{"compound": "ordered Ga0.5Al0.25In0.25Te0.375Se0.125S0.5", "space_group": "Cm, #8", "method": "rev-vdW-DF2", "E_form [eV per atom]": -0.5}
{"compound": "ZrGe2N4", "space_group": "Cc, #9", "method": "SCAN+rVV10", "remark": "doubtful: it includes the strain energy of another functional's geometry", "E_form [eV per atom]": -0.7}
{"compound": "C15 Co2Ti", "method": "r2SCAN", "remark": "doubtful", "E_form [eV per atom]": -0.2}
{"compound": "CaPbCu2As2F2", "space_group": "Imma", "method": "LDA", "remark": "doubtful: it includes the strain energy of another functional's geometry", "E_form [eV per atom]": -1.4}
{"compound": "tetragonal TiSrO3", "space_group": "I4/mcm, #140", "method": "mBEEF", "E_form [eV per atom]": -3.4, "experiment": "TiSrO3 (Pm-3m): formation enthalpy -400.9 kcal/mol (298 K)"}
{"compound": "MnFeSn4", "space_group": "I422", "method": "r2SCAN", "remark": "doubtful: it includes the strain energy of another functional's geometry", "E_form [eV per atom]": 0.1}
{"compound": "HgBa2O2Br2", "space_group": "C2/m, #12", "method": "mBEEF", "remark": "doubtful: it includes the strain energy of another functional's geometry", "E_form [eV per atom]": -2.3}
{"compound": "AgCu3Ge4P4S4", "space_group": "R3m, #160", "method": "r2SCAN", "E_form [eV per atom]": -0.3}
{"compound": "α-V2O5", "method": "r2SCAN+rVV10", "remark": "doubtful: it relaxed to a cell whose proportions differ from the given one's by over 8%", "E_form [eV per atom]": -2.5, "experiment": "formation enthalpy -370.6 kcal/mol (298.15 K)"}
{"compound": "ordered CdSe0.25S0.25Te0.5", "space_group": "I-4, #82", "method": "LDA", "remark": "doubtful: it includes the strain energy of another functional's geometry", "E_form [eV per atom]": -0.5}
{"compound": "CuUAs2", "space_group": "P4/nmm, #129", "method": "LDA", "remark": "doubtful: it includes the strain energy of another functional's geometry", "E_form [eV per atom]": -0.4}
{"compound": "HoH2O2Cl", "space_group": "P2_1/m, #11", "method": "r2SCAN", "E_form [eV per atom]": -2.3}
{"compound": "Al3V2", "space_group": "C2/m, #12", "method": "PBEsol", "E_form [eV per atom]": -0.2}
{"compound": "CaLaPt4In2", "space_group": "P-6m2", "method": "PET-OMAD-S (machine-learned potential)", "E_form [eV per atom]": -0.8}
{"compound": "Zr4Sn", "space_group": "Imma", "method": "HSE06", "E_form [eV per atom]": -0.2}
{"compound": "Cu2SiTe4", "space_group": "I-42m, #121", "method": "HSE06", "E_form [eV per atom]": -0.1}
{"compound": "ordered In0.5Al0.5P0.25Sb0.25As0.5", "space_group": "Cmm2, #35", "method": "rSCAN", "E_form [eV per atom]": -0.4}
{"compound": "Ga6Cu3La2", "space_group": "P-62m, #189", "method": "r2SCAN", "E_form [eV per atom]": -0.5}
{"compound": "ordered PtSe1.5S0.5", "space_group": "P2/m, #10", "method": "r2SCAN+D3(BJ)", "E_form [eV per atom]": -0.5}
{"compound": "LuLiSeS", "space_group": "P1, #1", "method": "r2SCAN", "E_form [eV per atom]": -2.0}
{"compound": "ordered GeHf0.5Ti0.5O3", "space_group": "R3m, #160", "method": "r2SCAN", "E_form [eV per atom]": -2.5}
{"compound": "V2WNbS5Te3", "space_group": "Pm, #6", "method": "rev-vdW-DF2", "E_form [eV per atom]": -0.7}
{"compound": "Ga2PdRu", "space_group": "Fm-3m, #225", "method": "PBEsol", "E_form [eV per atom]": -0.5}
{"compound": "InLi2RbCl6", "space_group": "R-3, #148", "method": "HSE06", "E_form [eV per atom]": -1.7}
{"compound": "ordered CrW0.5Mo0.5N2", "space_group": "P3m1, #156", "method": "r2SCAN", "E_form [eV per atom]": -0.4}
{"compound": "RbHS", "space_group": "Cmcm, #63", "method": "r2SCAN", "E_form [eV per atom]": -0.9, "experiment": "RbHS (R-3m): formation enthalpy -62.4 kcal/mol, or -0.902 eV/atom (298 K)"}
{"compound": "VPbAsO6", "space_group": "P312, #149", "method": "HSE06", "E_form [eV per atom]": -1.7}
{"compound": "CoPt2", "space_group": "I4/mmm", "method": "PET-OMat-S (machine-learned potential)", "E_form [eV per atom]": -0.1}
{"compound": "ordered InSe0.25S0.75", "space_group": "P1, #1", "method": "vdW-DF3-opt2", "remark": "doubtful: it includes the strain energy of another functional's geometry", "E_form [eV per atom]": -0.6}
{"compound": "GaMnCuSeS2", "space_group": "P1, #1", "method": "PBEsol", "remark": "not the ground state", "E_form [eV per atom]": -0.5}
{"compound": "Sr2LaIr6Si6", "space_group": "Fmmm", "method": "BLYP", "remark": "doubtful: it includes the strain energy of another functional's geometry", "E_form [eV per atom]": -0.9}
{"compound": "ordered Ba0.5Sr0.25Ca0.25S", "space_group": "P2/m, #10", "method": "LDA", "remark": "doubtful: it includes the strain energy of another functional's geometry", "E_form [eV per atom]": -2.2}